Simulation summary

With rev-vdW-DF2, we obtain for MoCl$_5$ on Mo(110) with 10.7 preadsorbed Si atoms per nm² (1.12 nm² cell) (remark: an adsorbed state may be short-lived; it may split as it lands) a shortest bond from adsorbate Mo to surface Si of 2.48 Å, a shortest bond from adsorbate Cl to surface Si of 2.21 Å and a longest Mo-Cl bond length within the adsorbate of 2.54 Å.

With rev-vdW-DF2, we obtain for Mo* on O-precovered, Si-terminated tetragonal MoSi$_2$(112) (12.1 O/nm²) (1.24 nm² cell) (remark: the surface itself rearranges; the layer rearranges into a higher form than its reference, and a lower one may exist; an adsorbed atom has sunk below the surface; the layer has a lower arrangement that the search missed; may include a further rebuilding of the surface) a shortest bond from adsorbate Mo to surface Si of 2.39 Å and a shortest bond from adsorbate Mo to surface Mo of 2.44 Å.

Calculations on MoOI$_2$ surface species on a Mo$_3$Si(110) slab with silicon termination with rev-vdW-DF2 yield a shortest bond from adsorbate Mo to surface Si of 2.42 Å, a shortest bond from adsorbate Mo to surface Mo of 2.70 Å, a shortest bond from adsorbate I to surface Si of 2.97 Å, a shortest bond from adsorbate I to surface Mo of 2.97 Å, a shortest bond from adsorbate O to surface Si of 1.74 Å and a shortest bond from adsorbate O to surface Mo of 2.17 Å.

Calculations on MoCl$_5$ on the bare (010) surface of orthorhombic NiSi (Pnma, b the shortest lattice parameter) (coverage 0.89 per nm², intact) with rev-vdW-DF2 (remark: may include a relaxation of the slab itself; partly dissociated, with a bond stretched by over 18%; the thin slab distorts; the surface is metastable, as it has a lower form; at best metastable, as a reacted form is lower in r2SCAN+rVV10) yield a shortest bond from adsorbate Mo to surface Si of 2.54 Å.

With rev-vdW-DF2, we obtain for MoH2(cyclo[CCHCHCHCH])Cp adsorbed on Si-terminated Mo5Si3(110) a shortest bond from adsorbate Mo to surface Si of 2.59 Å, a shortest bond from adsorbate Mo to surface Mo of 3.24 Å, a shortest bond from adsorbate C to surface Mo of 2.24 Å, a shortest bond from adsorbate H to surface Mo of 1.91 Å, a shortest bond from adsorbate H to surface Si of 1.78 Å and a longest Mo-C bond length within the adsorbate of 2.34 Å.